Simulation summary

An O atom (bonded to 2 Ga and 1 Zn; 3.65 Å from the defect) at an O vacancy holding two H (charge +2; as one H on metal and a hydroxyl; the missing O was bonded to 2 Ga and 1 Zn; nearest metals Ga at 1.7 Å, Ga at 1.9 Å, In at 4.0 Å, Ga at 4.0 Å and Zn at 4.2 Å) in low-density amorphous structure of InGaZnO4 at 5.24 grams per cubic centimetre was studied in r2SCAN (remark: such values missed their lab check; a learned potential made the glass; the sign means little, as η is near 1), where its quadrupole coupling C_Q of ¹⁷O equals -4.31 MHz and its field-gradient asymmetry η equals 0.97.